Simulation summary

* ordered FeCo$_2$Si$_{0.25}$Ge$_{0.75}$ (space group Pm$\bar{3}$m, no. 221): GGA-PBEsol density of states within about 0.4 eV of the Fermi level 1.150 states/eV per atom, spin polarisation near the Fermi level -68.63 %, largest spin moment on one atom 2.729 μB, magnetocrystalline anisotropy (positive for an easy axis) 0.000 meV/atom, magnetocrystalline anisotropy per volume (positive for an easy axis) 0.000 MJ/m³, orbital moment of the most magnetic element 0.071 μB
* TaV$_2$W$_3$ (space group P4/mmm, no. 123), niobium atom occupying a tungsten lattice site (Nb$_\text{W}$) (next to 8 V and 6 W), substituted fraction x = 1/12: r2SCAN meta-GGA density of states within about 0.4 eV of the Fermi level 0.871 states/eV per atom
* Ti$_3$Nb$_2$CN$_4$ (space group I4mm, no. 107): GGA-PBEsol density of states within about 0.4 eV of the Fermi level 0.392 states/eV per atom
* Sr$_2$Au$_4$Al$_3$Ge (space group P$\bar{4}$m2, no. 115), arsenic atom occupying a germanium lattice site (AsGe), substituted fraction x = 1/4: r2SCAN-L density of states within about 0.4 eV of the Fermi level 0.428 states/eV per atom
* VNi$_2$Te$_3$ (space group P2$_1$/m, no. 11), neutral native vanadium interstitial, 24-site supercell: BEEF-vdW density of states within about 0.4 eV of the Fermi level 0.689 states/eV per atom, spin polarisation near the Fermi level 18.07 %, net spin moment of the cell 1.93 μB, largest spin moment on one atom 1.364 μB
* MnFe$_5$CoNi$_5$ (space group P4mm, no. 99), copper atom occupying a nickel lattice site (CuNi) (site 2 of 5), 20% Cu substitution: r2SCAN meta-GGA (remark: doubtful: it relaxed to a cell whose proportions differ from the given one's by over 8%) density of states within about 0.4 eV of the Fermi level 0.655 states/eV per atom, spin polarisation near the Fermi level -55.79 %, net spin moment of the cell 22.98 μB, largest spin moment on one atom 3.527 μB
* ZrHg (space group P4/mmm, no. 123): HSE06 hybrid DFT density of states within about 0.4 eV of the Fermi level 0.775 states/eV per atom
* GeSi5C6 (space group Cm), Al substituting for Si (site 4 of 5), 10% Al: rVV10 density of states within about 0.4 eV of the Fermi level 0.051 states/eV per atom
* NiPt (space group C2/m), Co substituting for Ni (next to 4 Ni and 8 Pt), 1 in 16: HISS (remark: doubtful: the cells may be in different spin or electronic states, so their differences needn't come from the stated change) density of states within about 0.4 eV of the Fermi level 0.298 states/eV per atom, spin polarisation near the Fermi level -18.46 %, net spin moment of the cell 20.75 μB, largest spin moment on one atom 2.459 μB
* Cu$_3$AsS$_4$ (space group P$\bar{4}$3m, no. 215), palladium atom occupying an arsenic lattice site (PdAs), substituted fraction x = 1/4: r2SCAN+rVV10+SOC density of states within about 0.4 eV of the Fermi level 0.434 states/eV per atom
* ScMnFe$_4$ (space group F$\bar{4}$3m, no. 216), neutral manganese vacancy defect (VMn), 24-site supercell: GGA-PBEsol density of states within about 0.4 eV of the Fermi level 1.161 states/eV per atom, spin polarisation near the Fermi level 12.66 %, net spin moment of the cell 33.85 μB, largest spin moment on one atom 3.207 μB
* ordered WSnTe$_{1.5}$S$_{2.5}$ (space group P1, no. 1): HSE06 hybrid DFT (remark: doubtful: the cells may differ in a second way, such as a distortion that only some of them made, so their differences needn't come from the stated change) density of states within about 0.4 eV of the Fermi level 0.320 states/eV per atom
* Ta$_4$CN$_3$ (space group P$\bar{6}$m2, no. 187): r2SCAN meta-GGA density of states within about 0.4 eV of the Fermi level 0.349 states/eV per atom
* Ge$_7$C (space group Pm, no. 6), phosphorus atom occupying a germanium lattice site (PGe) (site 3 of 7), substituted fraction x = 1/28: HSE06 hybrid DFT density of states within about 0.4 eV of the Fermi level 0.093 states/eV per atom
* Sc$_3$PdNi$_2$ (space group P4/mmm, no. 123), iron atom occupying a nickel lattice site (FeNi), substituted fraction x = 1/8: AM05 density of states within about 0.4 eV of the Fermi level 0.687 states/eV per atom
* MnFeCoPd (space group P4mm, no. 99), neutral cobalt vacancy defect (VCo), 32-site supercell: r2SCAN meta-GGA density of states within about 0.4 eV of the Fermi level 0.659 states/eV per atom, spin polarisation near the Fermi level -48.06 %, net spin moment of the cell 66.1 μB, largest spin moment on one atom 3.607 μB
* NiCr$_2$S$_4$ (space group I4$_1$/amd, no. 141), zinc atom occupying a nickel lattice site (ZnNi), substituted fraction x = 1/4: GGA-PBEsol (remark: doubtful) density of states within about 0.4 eV of the Fermi level 0.465 states/eV per atom, spin polarisation near the Fermi level 61.70 %, net spin moment of the cell 18.17 μB, largest spin moment on one atom 2.437 μB
* Ta4WSe10 (space group Cm): r2SCAN+D3(BJ) density of states within about 0.4 eV of the Fermi level 0.409 states/eV per atom
* A15 Mo$_3$Ge, niobium atom occupying a germanium lattice site (NbGe), 12.5% Nb substitution: r2SCAN+D3(BJ) density of states within about 0.4 eV of the Fermi level 0.527 states/eV per atom
* ScIn$_2$S$_4$ (space group Imma, no. 74): OFR2 density of states within about 0.4 eV of the Fermi level 0.410 states/eV per atom
* Ba2SnGe (space group P21/m), neutral Ba vacancy (next to 8 Ba, 3 Ge and 4 Sn), 32-atom cell: r2SCAN+SOC density of states within about 0.4 eV of the Fermi level 0.318 states/eV per atom
* D022 VPd3 (space group I4/mmm): r2SCAN meta-GGA density of states within about 0.4 eV of the Fermi level 0.815 states/eV per atom, spin polarisation near the Fermi level 38.55 %, largest spin moment on one atom 1.155 μB
* Ti3TaAl2N2 (space group P3m1), neutral N interstitial, 32-atom cell: GGA-PBEsol density of states within about 0.4 eV of the Fermi level 0.415 states/eV per atom
* NbCu2 (space group P63/mmc), neutral Cu vacancy (site 1 of 2), 36-atom cell: GGA-PBEsol density of states within about 0.4 eV of the Fermi level 1.092 states/eV per atom